DFT results

* β-Si3N4(0001) with surface group densities of 6.0 nm⁻² for NH2 and 6.0 nm⁻² for NH, etch step (*N)2SnF2 + HCl(g) → (*N)SnClF2 + *NH (HCl breaking the Sn-N back bond; once the site has reacted with 1 HF; Sn in place of the reacting Si atom; the site also has a dative bond to *NH2), 1.50 nm² slab model: r2SCAN+rVV10 (remark: not checked against measurements; other bonds change too) reaction energy at the most favourable site found (product relative to separated reactants) -1.31 eV
* clean W(110), reaction Mo(PhEt)2 → C16H19Mo* + H* (by C-H scission; Mo(PhEt)2 = bis(ethylbenzene)molybdenum) at a full inhibitor layer of aniline (bound by aniline → C6H6N* + ½ H2; 2.0 per nm²), 1.48 nm² slab cell, gas phase at 10 Pa: transition-state theory on optB88-vdW//r2SCAN+rVV10 (remark: not checked against measurements; with estimated vibrations) Arrhenius activation energy of the reaction from the adsorbed state at 250 °C 0.14 eV, log10(k/s⁻¹) from the adsorbed state at 250 °C 10.3, log10(k_−1/s⁻¹) for the reverse step at 250 °C 6.9
* amorphous In-Ga-Zn oxide (In:Ga:Zn = 1:1:4), In atom (bonded to 5 O; 3.93 Å from the defect) at interstitial H (charge -1; as H on metal; nearest metals Ga at 1.6 Å, Zn at 2.6 Å, Zn at 2.9 Å, Zn at 3.0 Å and Zn at 3.0 Å): LAK on r2SCAN geometries (remark: such values missed their lab check, which had only other elements; a learned potential made the glass; usually not the lowest form at this charge; the sign means little, as η is near 1) ¹¹⁵In C_Q 245 MHz
* bare (110)-oriented surface of rutile-structured SnO2, O atom (in ClMoO2; bonded to Mo, and to Sn of the surface) of the adsorbed product of the step MoO2Cl2 → MoO2Cl* + Cl*, coverage = 0.78/nm2: r2SCAN ΔSCF on r2SCAN+rVV10 geometries (remark: not checked against measurements; the product may have lower forms) initial-state contribution to the oxygen 1s chemical shift from oxygen bonded to molybdenum in MoO2Cl2 vapour 0.43 eV
* t-phase HfO2 (P42/nmc) with 6.25% La (cation-site basis) and 1.56% compensating O vacancies (O-site basis), zero external stress, random alloy modelled by one Hf30La2O63 SQS: hybrid DFT (HSE06) (remark: not checked against measurements; the tetragonal cell is distorted, and is tetragonal only on average) computed Eg (counting any defect levels) 5.92 eV
* platinum silicide (Pnma, #62), (001) surface, outer planes as cut: Pt/Pt/Si/Si at depths of 0.0/0.7/1.3/2.3 Å, axes: 5.7 × 3.6 × 6.0 Å: r2SCAN+rVV10//rev-vdW-DF2 (remark: not checked against measurements) WF 5.07 eV [experimental value: PtSi (Pnma): work function = 5.4 eV (approximate mid-value of reported values)]
* rhombohedral barium titanate (R3m, #160), F at an interstitial site (F_i): r2SCAN with HSE06 band edges (remark: a lower state may be missing; the guest may have taken a host atom's site) most positive stable charge state 2 e
* chlorine-terminated Ge(111) surface, reaction SiH3(g) + Cl* → SiH3Cl(g) (abstraction by a radical) at a surface Ge atom, lateral cell area of 1.25 nm²: HSE06-D3(BJ)//r2SCAN+rVV10 (remark: not checked against measurements; its electronic state is in doubt) energy of reaction from isolated reactants to adsorbed products, before any product desorbs -1.45 eV, desorption energy of the gaseous product 0.40 eV
* a-InGaZnO4 at a low density of 4.75 g/cm³, O atom (bonded to 1 In and 2 Zn; 2.95 Å from the defect) at an O vacancy (charge +2; the missing O was bonded to 1 Ga and 2 Zn; nearest metals Ga at 2.5 Å, Zn at 2.8 Å, Zn at 2.9 Å, In at 3.0 Å and Ga at 3.7 Å): LAK on r2SCAN geometries (remark: such values missed their lab check; a learned potential made the glass) nuclear quadrupole coupling constant C_Q of ¹⁷O 5.31 MHz
* gas-phase reaction In(CH3)3 + HI → In(CH3)2I + CH4: r2SCAN-D4//ωB97X-D3(BJ) H(products) − H(reactants) at 298 K -191.2 kJ mol⁻¹
* CH2C(a) → CHC(a) + H(a) on the Ir(111) surface with a preadsorbed iodine density of 3.9 atoms/nm², lateral cell area: 1.03 nm²: r2SCAN+rVV10//rev-vdW-DF2 (remark: not checked against measurements) surface reaction energy ΔE, each adsorbate in its own cell 0.85 eV
* NiI* dissociation to Ni* and I* on the Si-terminated NiSi2(111) surface: RPBE//rev-vdW-DF2 energy barrier for the surface reaction from the adsorbed initial state 0.50 eV
* Zr adatom on Al-terminated L12 Al3Zr(110), ideal bulk truncation, energetically most favorable termination: RPBE (remark: not checked against measurements) effective energy of formation at 300 °C with respect to the bulk stoichiometric crystal 0.84 eV
* Al3Sc (Pm-3m), interstitial N, most stable site, N next to 4 Al and 2 Sc, N taken from NH3 with release of H2: PBEsol on rescaled r2SCAN geometries (remark: not checked against measurements) solution energy E_sol excluding zero-point energy 0.50 eV, impurity solution energy after r2SCAN zero-point correction 0.08 eV
* the reaction IrF2* → IrF* + F* on Al/Ir-terminated IrAl(110): rev-vdW-DF2 (remark: this method puts whole depositions too far uphill) surface reaction energy ΔE, each adsorbate in its own cell -0.47 eV
* amorphous multicomponent oxide with In, Ga and Zn cations in a mole ratio of 2:1:3, In atom (neighbours O at 2.09, 2.11, 2.11, 2.14 and 2.22 Å; nearest metal Zn at 3.15 Å; 2.44 Å from the defect) at an O vacancy (charge +1; the missing O was bonded to 2 In, 1 Ga and 1 Zn; nearest metals In at 2.4 Å, In at 2.4 Å, Zn at 2.5 Å, Ga at 2.7 Å and Ga at 3.2 Å): LAK on r2SCAN geometries (remark: a learned potential made the glass; it may ionize in a larger cell; this form is never the stable one in HSE06) s contribution to the local spin moment in the PAW sphere 0.006 electrons, p-projected spin density integrated over the atomic PAW sphere 0.004 electrons, l = 2 spin population in the atom's PAW augmentation sphere 0.001 electrons
* gas-phase dissociative electron attachment e⁻ + PhNMe2 → C8H10N (SMILES [CH2]N(C)c1ccccc1) + H⁻, parent molecule: N,N-dimethylaniline: ωB97M-V//ωB97X-D3(BJ) (remark: not checked against measurements) 0 K thermochemical threshold energy 3.04 eV
* gas-phase dissociative ionization e⁻ + SiMe3(NEtMe) → SiMe2(NEtMe)⁺ + CH3 + 2 e⁻: B2GP-PLYP-D3(BJ)//ωB97X-D3(BJ) (remark: not checked against measurements) 0 K thermochemical threshold energy 9.07 eV
* the gas-phase reaction TeMe(OH) → TeMe + OH: a collision-limit estimate on ωB97M(2)//PBE0-D3(BJ) (remark: not checked against measurements; spin-orbit coupling is treated only roughly) log10 of an upper bound on the high-pressure rate constant in s⁻¹ at 200 °C -12.3, log10 of an upper bound on the high-pressure rate constant in s⁻¹ at 300 °C -7.2, log10 of an upper bound on the high-pressure rate constant in s⁻¹ at 400 °C -3.7
* bare Ru(0001) versus methylated amorphous SiO2 (a model of SiOCH), with 2.8 Si-CH3 and 1.4 OH per nm², initial uptake of (2,4-dimethylpentadienyl)(ethylcyclopentadienyl)ruthenium after the inhibitor butanal (100 Pa; a layer with a one-molecule gap in each cell wherever it stays), precursor pressure of 10 Pa: transition-state theory on optB88-vdW//r2SCAN+rVV10 (no better than guessing on published processes) (remark: r2SCAN+rVV10 missed its lab check on sticking probabilities; first steps on ideal surfaces, not a film's selectivity; one patch of a glass that a learned potential made; the limits are for a further step that takes 1 s or no time; the slab may have a lower form; this approach missed its lab check on selectivity; uptake on Ru(0001) may be too high; uptake on SiOCH may be too low) log10 uptake-rate ratio, Ru(0001) over SiOCH, at 150 °C (lower bound) 6.4, upper bound for the uptake rate on Ru(0001) relative to that on SiOCH, as log10, at 150 °C 7.9
* gaseous Al(Me-amd), name: (N,N'-dimethylacetamidinato)aluminium: binary-encounter-Bethe (BEB) theory on Hartree-Fock orbitals with an ωB97M-V threshold (remark: not checked against measurements) Maxwellian electron-impact ionization rate coefficient at Te = 2 eV 1.8e-15 m³/s, Maxwellian electron-impact ionization rate coefficient at Te = 3 eV 8.2e-15 m³/s, Maxwellian electron-impact ionization rate coefficient at Te = 5 eV 3.5e-14 m³/s, Maxwellian electron-impact ionization rate coefficient at Te = 10 eV 1.4e-13 m³/s
* surface reaction TiCl2(a) → TiCl(a) + Cl(a) on the Si termination of TiSi(210) (unit cell axes b < c < a): r2SCAN+rVV10//rev-vdW-DF2 (remark: this method puts whole depositions too far uphill) surface reaction energy ΔE, each adsorbate in its own cell 1.03 eV
* the reaction Al(CH3)2Cl* → Al(CH3)2* + Cl* on Al-terminated Al3Ta(110): harmonic transition-state theory on rev-vdW-DF2 (remark: this method missed its lab check on barriers; the saddle is mainly another motion than the bond's breaking) log10 of the forward rate coefficient in s⁻¹ at 200 °C 7.0, log10 of the forward rate coefficient in s⁻¹ at 300 °C 8.0, log10 of the forward rate coefficient in s⁻¹ at 400 °C 8.8, log₁₀(k_−1/s⁻¹), reverse step, per site with θ = 1 for each reacting adsorbate, T = 300 °C 10.9, common logarithm of the reaction probability per molecule striking the surface from the gas at 300 °C 0.0
* gas-phase dissociative electron attachment e⁻ + Al(SiMe3)Cl → AlCl + SiMe3⁻: CCSD(T)//ωB97X-D3(BJ) (remark: not checked against measurements) 0 K thermochemical threshold energy 0.14 eV